Calculated properties

Ag2PtBr5 (space group Cmcm) | r²SCAN+rVV10 | bandgap calculated with spin–orbit coupling (SOC) 0.00 eV
Rh4Ir3Zn (space group C2/m) | DFT-r2SCAN | bandgap calculated with spin–orbit coupling (SOC) 0.00 eV
PdPtSe4 (space group P2/m) | DFT-HSE06 | bandgap calculated with spin–orbit coupling (SOC) 0.00 eV
C15 NaPt2 (space group Fd-3m) | DFT-r2SCAN | bandgap calculated with spin–orbit coupling (SOC) 0.00 eV